DFT results

## Ba3Ti2O7 (Imm2), -1% biaxial strain in the (010) plane
PBEsol results
volume: 13.8 Å³/atom

## CrPt4Ag3 (I4/mmm)
MACE-MPA-0 (machine-learned potential) results
volume: 16.1 Å³/atom

## SnW2S8 (P-3m1)
r2SCAN+D3(BJ) results
volume: 26.0 Å³/atom

## monoclinic Li2PbS2Se2Sn (P2, monoclinic), biaxially strained by -0.75% in the (001) plane
PBEsol results
volume: 23.0 Å³/atom

## trigonal Ga3SSe2 (P3m1, trigonal), at 2 GPa
HSE06+D3 results
volume: 22.4 Å³/atom

## trigonal I6Li2Ti (P-31m, trigonal)
r2SCAN+D3(BJ) results
volume: 32.4 Å³/atom

## triclinic CuInSSe (P1, triclinic), ordered, space group P1, 58% unlike pairs
PBEsol results
volume: 22.4 Å³/atom

## C6H8As2O4 (P21/c)
r2SCAN+D4 results
volume: 10.9 Å³/atom